[rMS-RPBEl] GdSeO₃Cl in Pnma, no. 62, P dopant on an O site (PO) (2-fold site), 1 in 12 (remark: doubtful: it includes the strain energy of another functional's geometry): substitution energy = 4.47 eV
[r²SCAN] PtAg₃ in Pm3̄m, no. 221, Re dopant on an Ag site (ReAg), 1 in 24: substitution energy = 2.12 eV
[r2SCAN+D4] CaLaCuTe₃ in Cmcm, no. 63, Hg dopant on a Cu site (HgCu), 1 in 6 (remark: doubtful): substitution energy = 1.11 eV
[BEEF-vdW] Zr₄ZnN₃ in P6₃/mmc, no. 194, Ni dopant on a Zn site (NiZn), 1 in 6 (remark: doubtful: it includes the strain energy of another functional's geometry): substitution energy = 0.63 eV